DFT results

KSc2ZrO2N2 (space group R-3m) / r²SCAN+rVV10 / shear modulus: 105 GPa / Young's modulus: 257 GPa
Rh4PbBi3 (space group P-6m2) / DFT-PBEsol / shear modulus: 47 GPa / Young's modulus: 125 GPa
BaAl2VO6 (space group Cmc21) / r²SCAN+U / shear modulus: 53 GPa / Young's modulus: 137 GPa
InBi3Sb6 (space group R-3m) / r²SCAN+rVV10 / shear modulus: 26 GPa / Young's modulus: 69 GPa
ordered Hf0.5Zr2.5N2 (space group C2/m) / DFT-r2SCAN / shear modulus: 95 GPa / Young's modulus: 245 GPa
NiIrSi (space group Pnma) / DFT-r2SCAN / shear modulus: 79 GPa / Young's modulus: 217 GPa
Ba6SrYb2Al6O18 (space group Pnnm) / DFT-r2SCAN / shear modulus: 53 GPa / Young's modulus: 135 GPa
Zr8Al4C11 (space group P63/mmc) / DFT-r2SCAN / shear modulus: 137 GPa / Young's modulus: 337 GPa